Computed values

r²SCAN+rVV10 predicts that tetragonal CuRhBaGe₂ (space group I-4m2) has a magnetic moment of 0.00 Bohr magnetons per atom.